First-principles data

Crystal; Theory; Distance to the nearest V atom (at the step's foot) [Å]; Bader charge (at the step's foot) [e]; Magnitude of its Hirshfeld spin moment (at the step's foot) [μB]
Hf adatom at a close-packed V(110) step; GGA-PBEsol; 2.54; 0.27; 0.00